| compound | symmetry | system | theory | remark | result |
|---|---|---|---|---|---|
| monoclinic zirconium(IV) oxide | P2₁/c, monoclinic | C at an interstitial site, μ_tot(q = -3) = 1 μB, μ_tot(q = -4) = 0 μB, q = -3 in a metastable atomic configuration | DD-r2SCAN + one-dimensional multiphonon theory with HSE06 coupling | one charge is never the lowest (negative U); the same atoms are lower as another defect; the repulsion is overstated; depends on where the coupling is taken; such values missed their lab check badly, and real capture can be far faster | direct multiphonon capture cross-section at 300 K (electron capture at charge -3) 2e-21 cm² |
| HfZrO4 | Pc | Si on Hf's site next to a vacancy of O, on the O site with 2 Hf + 1 Zr neighbours at a mean 2.11 Å, net spin 1 μB at charge +1 and 0 μB at charge 0, in a metastable form at charge +1 | HISS + one-dimensional multiphonon theory with HSE06 coupling | it has rearranged away from the named sites; one charge is never the lowest (negative U); other routes probably dominate; depends on where the coupling is taken; such values missed their lab check badly, and real capture can be far faster | direct multiphonon capture cross-section at 300 K (electron capture at charge +1) 1.3e-17 cm² |